| Formula | Symmetry | Case | Theory | Remark | Result |
|---|---|---|---|---|---|
| GaLa₃C | Pm-3m | - | HSE03 | - | density of states within about 0.2 eV of the Fermi level 0.546 states/eV per atom; shear modulus (Hill average) 40.38 GPa; Young's modulus (Hill average) 98.45 GPa; elastic constant C11 118.0 GPa; elastic constant C12 28.58 GPa; elastic constant C44 37.74 GPa |
| ZnIrSr₂ | R3m | - | LDA | - | density of states within about 0.2 eV of the Fermi level 0.669 states/eV per atom |
| Mo₃V | Fm-3m | - | vdW-DF-cx | - | density of states within about 0.2 eV of the Fermi level 0.548 states/eV per atom; mean Fermi velocity 6.427 10⁵ m/s |
| W₃Ta₂Nb | Amm2 | - | TPSS | - | density of states within about 0.2 eV of the Fermi level 0.713 states/eV per atom |
| CrAsS₄ | C2/m | - | rev-vdW-DF2 | - | density of states within about 0.2 eV of the Fermi level 0.498 states/eV per atom; spin polarisation near the Fermi level 53.52 %; largest spin moment on one atom 2.431 μB |
| HgCd2Sn2Te5 | Imm2 | on the lattice of HgPb2Sn2Te5 | PBEsol | - | density of states within about 0.2 eV of the Fermi level 0.299 states/eV per atom |
| Pt₂W | Immm | - | r²SCAN | - | density of states within about 0.2 eV of the Fermi level 0.541 states/eV per atom; mean Fermi velocity 5.724 10⁵ m/s |
| RhB₂ | Pmmn | - | AM05 | - | density of states within about 0.2 eV of the Fermi level 0.470 states/eV per atom |
| NbNi4 | I4/m | - | PBEsol | - | density of states within about 0.2 eV of the Fermi level 1.171 states/eV per atom; shear modulus (Hill average) 81.75 GPa; Young's modulus (Hill average) 219.4 GPa; elastic constant C11 319.0 GPa; elastic constant C12 175.0 GPa; elastic constant C13 197.4 GPa |
| RhMnSrP₂ | I-4m2 | - | LDA | - | density of states within about 0.2 eV of the Fermi level 0.473 states/eV per atom |
| Pd₂SrSiSb | I4mm | - | LDA | - | density of states within about 0.2 eV of the Fermi level 0.489 states/eV per atom |
| MgSc₂ | Cmcm | - | HSE06 | - | density of states within about 0.2 eV of the Fermi level 0.994 states/eV per atom |
| Zn₅Rh₃ | Cmmm | - | r2SCAN+SOC | - | density of states within about 0.2 eV of the Fermi level 0.280 states/eV per atom |
| Al₄Pt₂MoTi | Pmmm | - | r2SCAN+SOC | - | density of states within about 0.2 eV of the Fermi level 0.662 states/eV per atom |
| AgTiZr | P4/mmm | - | r²SCAN | - | density of states within about 0.2 eV of the Fermi level 0.565 states/eV per atom; Drude plasma energy (mean over directions) 3.207 eV; Drude plasma energy (in the basal plane) 3.078 eV; Drude plasma energy (along c) 3.451 eV; resistivity times mean free path, ρλ (mean over directions) 18.97 10⁻¹⁶ Ω m²; resistivity times mean free path, ρλ (in the basal plane) 20.29 10⁻¹⁶ Ω m² |
| Al₃GaRh₄ | P4/mmm | - | r²SCAN | - | density of states within about 0.2 eV of the Fermi level 0.292 states/eV per atom |
| Hf6TeSe3 | Amm2 | - | HSE06 | - | density of states within about 0.2 eV of the Fermi level 0.229 states/eV per atom |
| RhCu | P4/mmm | - | LDA | - | density of states within about 0.2 eV of the Fermi level 1.660 states/eV per atom; mean Fermi velocity 3.004 10⁵ m/s; largest spin moment on one atom 0.000 μB; Drude plasma energy (mean over directions) 7.035 eV; Drude plasma energy (in the basal plane) 7.484 eV; Drude plasma energy (along c) 6.036 eV |
| SnCuPdAu | I-4m2 | - | rev-vdW-DF2 | doubtful: it relaxed to a cell whose proportions differ from the given one's by over 8% | density of states within about 0.2 eV of the Fermi level 0.486 states/eV per atom; mean Fermi velocity 6.792 10⁵ m/s |
| V2Pt | Fmmm | - | PBEsol | - | density of states within about 0.2 eV of the Fermi level 1.177 states/eV per atom; mean Fermi velocity 2.832 10⁵ m/s |
| WNb | Pm-3m | - | AM05 | - | density of states within about 0.2 eV of the Fermi level 0.592 states/eV per atom; mean Fermi velocity 8.165 10⁵ m/s; Drude plasma energy (mean over directions) 8.372 eV; resistivity times mean free path, ρλ (mean over directions) 6.646 10⁻¹⁶ Ω m²; energy relative to the Cmmm structure 9.57 meV/atom |
| Zr3CN2 | P-3m1 | - | r²SCAN | - | density of states within about 0.2 eV of the Fermi level 0.294 states/eV per atom; Drude plasma energy (mean over directions) 7.136 eV; Drude plasma energy (in the basal plane) 7.213 eV; Drude plasma energy (along c) 6.978 eV; resistivity times mean free path, ρλ (mean over directions) 8.933 10⁻¹⁶ Ω m²; resistivity times mean free path, ρλ (in the basal plane) 8.786 10⁻¹⁶ Ω m² |
| AlHf₄P | I422 | - | HSE06 | - | density of states within about 0.2 eV of the Fermi level 0.296 states/eV per atom |
| V5Pt | Cmmm | - | vdW-DF3-opt1 | - | density of states within about 0.2 eV of the Fermi level 0.854 states/eV per atom |